compound & symmetry & case & method & remark & result \\
\hline
zincite (OZn) & - & Al$_{\mathrm{Zn}}$–V$_{\mathrm{Zn}}$ center, charge +1, spin 1, about Cs symmetry, nucleus: Zn with 4 O at 1.93 to 2.01 Å, 2.01 Å from the atom with the most spin, mean of 2 alike & DD-PBE0 on HSE06 geometries & - & quadrupole coupling eQVzz/h of ⁶⁷Zn 17.1 MHz; net spin on the atom (in its Voronoi cell) 0.009 electrons \\
Zr-alloyed SrTiO$_{3}$ perovskite with 1 Zr on the Ti sublattice per 4 formula units & - & coherently strained (110) film, biaxial ε$_{∥}$ = 0%, P1 symmetry, referred to pseudocubic axes with b ≥ a & r²SCAN+rVV10 & not checked against measurements; for one orientation of the dopants & lattice constant a 3.947 Å; lattice constant b 3.952 Å; lattice constant c 3.953 Å; volume per formula unit 61.65 Å³; mean bond angle at the anions that join octahedra 166.6 degrees; largest deviation of a cell angle from 90° 0.1 degrees \\
gas-phase reaction SnH3(hmds) → SnH2 + SiMe3(NHSiMe3) & - & hmds: bis(trimethylsilyl)amido & transition-state theory on r²SCAN-D4//PBE0-D3(BJ) & not checked against measurements & log10 of the high-pressure rate constant in s⁻¹ (200 °C) -6.5; log10 of the high-pressure rate constant in s⁻¹ (300 °C) -3.1; log10 of the high-pressure rate constant in s⁻¹ (400 °C) -0.6 \\
gas-phase dissociation WF5(NEt2)⁺ → WF5 + NEt2⁺ (rearranged) & - & - & ωB97M-V//ωB97X-D3(BJ) & not checked against measurements; the ion is at best metastable & dissociation energy at 0 K -0.92 eV \\
α-quartz SiO2 & P3221 & N on O's site next to S on O's site, charge +1, C1 symmetry & HSE06 at r²SCAN's lattice & - & bond length N-S (at the defect) 1.728 Å \\
CH$_{3}$C* dissociation to CH$_{2}$C* + H* on Si-terminated IrSi(011) (cell axes ordered b < a < c) & - & - & harmonic transition-state theory on rev-vdW-DF2 & this method missed its lab check on barriers & log10 of the forward rate constant in s⁻¹ (200 °C) 5.9; log10 of the forward rate constant in s⁻¹ (300 °C) 6.9; log10 of the forward rate constant in s⁻¹ (400 °C) 7.7; log10 of the backward rate constant in s⁻¹ (300 °C, per site at unit coverages) 6.8 \\
Pd2Al3 & P-3m1 & jump of one host Al atom into a neighboring Al vacancy, 3.05 Å jump with fractional vector 0.33, 0.67, -0.35, from the 1a Al site to the 2d Al site & RPBE + a wind-force scattering model & the same calculation in r2SCAN missed its lab check; its sign is often wrong in transition metals & electron-wind coefficient K, the wind's effective charge times the resistivity (negative if pushed along the electron flow) (current along the jump) -91 μΩ cm \\
bare Mo(110) versus methylated amorphous SiO$_{2}$ (SiOCH model) with 2.8 Si-CH$_{3}$ per nm² and 1.4 OH per nm² & - & initial uptake of MoCl5 after the inhibitor (dimethylamino)trimethylsilane (100 Pa; a layer with a one-molecule gap in each cell wherever it stays, which leaves SiOCH with none), precursor gas at 10 Pa & transition-state theory on optB88-vdW//r²SCAN+rVV10 (no better than guessing on published processes) & r2SCAN+rVV10 missed its lab check on sticking probabilities; first steps on ideal surfaces, not a film's selectivity; one patch of a glass that a learned potential made; the slab may have a lower form; this approach missed its lab check on selectivity; uptake on Mo(110) may be too high & log10 of the uptake rate on Mo(110) over that on SiOCH (250 °C) 2.3; log10 of the uptake rate on Mo(110) over that on SiOCH (400 °C) 2.9; log10 of the uptake rate on Mo(110) over that on SiOCH (550 °C) 3.2 \\
Cu monomer on a monolayer of Ag strained pseudomorphically to W(110) & - & - & transition-state theory on r²SCAN+rVV10 & not checked against measurements; the clean slab's structure differs between functionals; the added element's arrangement is assumed & rate per path of hopping in the easiest direction (25 °C) 1.9e+07 s⁻¹; rate per path of hopping in the easiest direction (100 °C) 2e+08 s⁻¹; rate per path of hopping in the easiest direction (250 °C) 2.9e+09 s⁻¹; rate per path of hopping in the easiest direction (400 °C) 1.3e+10 s⁻¹ \\
decomposition of chemisorbed or physisorbed CH$_{3}$CHCHCCH to surface-bound CH$_{3}$CCHCCH and H on Al/Ir-terminated IrAl(110) & - & - & harmonic transition-state theory on r²SCAN+rVV10//rev-vdW-DF2 & the same calculation in rev-vdW-DF2 missed its lab check on barriers & log10 of the forward rate constant in s⁻¹ (200 °C) 6.5; log10 of the forward rate constant in s⁻¹ (300 °C) 7.8; log10 of the forward rate constant in s⁻¹ (400 °C) 8.6; log10 of the backward rate constant in s⁻¹ (300 °C, per site at unit coverages) 3.4; log10 of the reaction probability per collision from the gas (300 °C) 0.0 \\
amorphous 2:3:1 indium-gallium-zinc oxide & - & Ga atom (neighbours O at 1.80, 1.86, 1.89, 1.90 and 2.17 Å; nearest metal Zn at 2.84 Å; 2.58 Å from the defect) at interstitial H (charge 0; as H on metal; nearest metals Zn at 1.8 Å, Ga at 2.6 Å, Ga at 2.7 Å, Ga at 2.9 Å and Zn at 3.1 Å) & r2SCAN & a learned potential made the glass; this form is never the stable one in HSE06 & net s spin on the atom (in its PAW sphere) -0.002 electrons; net p spin on the atom (in its PAW sphere) -0.003 electrons; net d spin on the atom (in its PAW sphere) -0.001 electrons \\
gas-phase dissociative ionization e⁻ + IrMe → Ir + CH3⁺ + 2 e⁻ & - & - & PBE0-D3(BJ)//ωB97X-D3(BJ) & not checked against measurements & thermochemical threshold energy at 0 K 12.76 eV \\
substitutional fluorine impurity (F_O) in amorphous InGaZnO$_{4}$ prepared by melt quenching at 3 K/ps & - & O site with Ga–O = 1.84 Å and In–O = 2.06, 2.12 Å before defect formation & HISS & a learned potential made the glass; not checked against measurements; one site in one model & transition level below conduction band (+1/-1) -0.46 eV \\
a free-standing (110) film of 4 cation layers cut from non-polar orthorhombic (Pbcn) Hf0.5Zr0.5O2 & - & indexed on a 5.0 × 5.7 × 5.2 Å cell, Hf and Zr in alternate planes, bare & r²SCAN+rVV10 & not checked against measurements & surface energy (mean of both faces) 1.75 J/m2; energy relative to the bulk monoclinic (P21/c) phase 667.7 meV per cation; energy of the crystal that it was cut from relative to the bulk monoclinic (P21/c) phase 131.8 meV per cation; magnitude of the difference between its faces' vacuum levels 0.00 eV \\
vacant O site near the boundary between non-crystalline HfO$_{2}$ and non-crystalline In$_{3}$GaZn$_{2}$O$_{8}$ & - & 1.2 Å into the amorphous HfO2 from interface 2, total charge +2, reaction: H in the O vacancy + H on a nearby anion → the vacancy + H2 & r2SCAN & one path at one site in one model; an end point may not be fully relaxed; may include a change elsewhere in the stack; the reactants have a lower arrangement; not checked against measurements & forward barrier 0.55 eV; reaction energy (final less initial state) 0.12 eV \\
Hf$_{0.5}$Zr$_{0.5}$O$_{2}$ in the tetragonal P42/nmc structure with Ni replacing 9.38% of the cations, charge-balanced by vacancies on 4.69% of the O sites & - & fully relaxed, single Zr$_{15}$Hf$_{14}$Ni$_{3}$O$_{61}$ SQS & r²SCAN+rVV10 & the tetragonal cell is distorted, and is tetragonal only on average & effective coordination number of O 3.5; mean bond length of O 2.138 Å \\
heavily doped InGaZnO$_{4}$ (R3m) in which 1.4×10²¹ germanium atoms per cm³ replace 11.1% of the indium atoms & - & Ga/Zn layer-ordered crystal, periodic neutral dopants, pristine r2SCAN cell, no SOC & HSE06 on r²SCAN geometries & not checked against measurements & Fermi level above the conduction band edge (undoped host with as many electrons in rigid bands) 1.329 eV; density of states at the Fermi level (undoped host with as many electrons in rigid bands) 2e+21 per eV per cm³ \\
4H-SiC(0001), with one OH on each top Si atom & - & Mo(CO)6 adsorbed, 0.98 nm² cell & transition-state theory on ωB97M-V//r²SCAN+rVV10 & not checked against measurements; on the hexagonally stacked one of this polytype's two terraces & log10 of the rate constant of molecular desorption in s⁻¹ (150 °C) 12.7 \\
gaseous ReO2(NMe2) & - & name: (dimethylamido)dioxorhenium & ωB97M-V without VV10//ωB97X-D3(BJ) & - & dipole moment 6.15 D \\
wet-etch step in which H$_{3}$PO$_{4}$ in water breaks the Si-N bond of the SiCN cluster model Si(NH$_{2}$)$_{3}$-NHCH$_{3}$ & - & 3 additional explicit water molecules, 1 M etchant, associative mechanism & ωB97M-V/C-PCM//B3LYP-D4 & this method missed its lab check & Gibbs energy of the third intermediate relative to the separated reactants (adduct, 25 °C) -66.5 kJ/mol; Gibbs energy of the fourth transition state relative to the separated reactants (Si-N breaks, 25 °C) -31.7 kJ/mol; Gibbs energy of the product complex relative to the separated reactants (25 °C) -127.6 kJ/mol \\
bare bixbyite In$_{2}$O$_{3}$(111) surface & - & reaction In* + SiBr4(g) → [1 Si in In's place, with 1 Br adsorbed]* + InBr3(g) at a top In atom (originally bonded to 5 O), 1.78 nm² supercell & RPBE//r²SCAN+rVV10 & not checked against measurements & reaction energy of the conversion -2.68 eV \\
the reaction Al(CH3CH(CH2)CH3)3(g) + Rh(acac)(CO)2(g) → RhAl(s) + CH3CCC(CH3)O(g) + 3 CH3C(CH2)CH3(g) + 2 CO(g) + H2(g) + H2O(g) & - & acac: acetylacetonate & ωB97M(2) with measured sublimation enthalpies and rev-vdW-DF2's formation energy of the solid & the same calculation in ωB97M-V missed its lab check & reaction enthalpy at 298 K 2.37 eV \\
Hf-alloyed BaTiO$_{3}$ perovskite with 4 Hf on the Ti sublattice per 8 formula units & - & one quasi-random cell, stress-free, space group Cc & r²SCAN+rVV10 & not checked against measurements & largest displacement of O from its ideal site 0.10 Å \\
Hf (single atom) / free-standing 1L h-BN with one V_N & - & landing site when arriving from above, periodic 71-atom sheet & HSE06+rVV10 on r²SCAN+rVV10 geometries & - & highest filled level relative to the vacuum (on the atom's side) -4.25 eV; lowest empty level relative to the vacuum (on the atom's side) -2.77 eV \\
2×1-reconstructed clean Si(001) surface at +3.0% biaxial in-plane strain & - & reaction In (adatom) + Si (top layer) → In (top layer) + Si (adatom) (incorporation of an adatom), 2.51 nm² supercell & r²SCAN+rVV10 & a bare dimer is flat rather than buckled in some state; on this stretched face a flat dimer may be lower & mean length of the In atom's bonds to the host (as an adatom) 2.94 Å; mean length of the In atom's bonds to the host (in the top layer) 2.58 Å \\
gas-phase dissociation Te(vinyl) → Te + C2H3 & - & - & ωB97M-V//ωB97X-D3(BJ) & not checked against measurements & bond dissociation energy at 0 K 2.66 eV \\
AlN & #186 & Y substituting for Al at a prismatic stacking fault (PSF) on (11-20), 1/2[1-101] shift, net charge 0 in units of the elementary charge & r2SCAN & - & Bader charge of Y (on the site nearest the fault plane) 2.00 e; distance from Y to its nearest atom (on the site nearest the fault plane) 2.16 Å; Bader charge of Y (far from the fault) 1.97 e; distance from Y to its nearest atom (far from the fault) 2.16 Å; relaxation volume (far from the fault) 12.9 Å³ \\
C & #227 & O$_{\mathrm{C}}$–O$_{\mathrm{C}}$ center, global-minimum configuration found for each charge state & HSE06 & - & change in formation energy at a hydrostatic volume change of -1.5% (charge +2, Fermi level at the valence band top) 119 meV; change in formation energy at a hydrostatic volume change of +1.5% (charge +2, Fermi level at the valence band top) -119 meV; change in formation energy at -2% biaxial strain in the (001) plane in the most favourable orientation (charge +2, Fermi level at the valence band top) 534 meV; change in formation energy at +2% biaxial strain in the (001) plane in the most favourable orientation (charge +2, Fermi level at the valence band top) 194 meV; change in formation energy at -1% strain under uniaxial stress along [110] in the most favourable orientation (charge +2, Fermi level at the valence band top) 67 meV; change in formation energy at +1% strain under uniaxial stress along [110] in the most favourable orientation (charge +2, Fermi level at the valence band top) -48 meV \\
tin-doped Hf$_{0.5}$Zr$_{0.5}$O$_{2}$ in the polar Pca2_1 phase, Sn on 6.25% of cation sites & - & fully relaxed, single Hf$_{15}$Zr$_{15}$Sn$_{2}$O$_{64}$ SQS & r²SCAN+rVV10 & - & volume per cation site 33.51 Å³; mean polar displacement of the anions from their fluorite sites 0.281 Å \\
the gas-phase dissociative electron attachment e⁻ + Si(NEtMe)(OMe)3 → Si(NEtMe)(OMe)2 + OCH3⁻ & - & - & PBE0-D3(BJ)//ωB97X-D3(BJ) & not checked against measurements & thermochemical threshold energy at 0 K 3.58 eV \\
(0001) surface of ruthenium with every fcc hollow occupied by one hydrogen atom & - & C atom (in C5H9N2, which has no bond to the surface; bonded to 3 H and N; one of 2 alike) of reacted 1,3-dimethylimidazol-2-ylidene (turned into C5H9N2 (with H from the slab, with no bond to the surface)), areal coverage of 0.99 per square nanometer & RPBE ΔSCF on r²SCAN+rVV10 geometries & not checked against measurements; other products may be lower; the hole is probably overscreened in this small cell; a charge-transfer final state, so the main line may lie higher & core-level C 1s binding-energy shift (relative to C bonded to 3 H and N in gaseous IMe, after adding the adsorbate-free surface's work function) 0.45 eV \\
tetragonal (P4mm) BaTiO$_{3}$(001) sandwiched between short-circuited Cr(001) electrodes & - & 17 cation planes thick, ending in BaO, bcc Cr strained to fit the film, abrupt single-domain model, polarity named as it started & r²SCAN+rVV10 & not checked against measurements; the film lost most of its polarization as it relaxed & out-of-plane strain in the film's middle (relative to the bulk at the same in-plane lattice) -0.8 % \\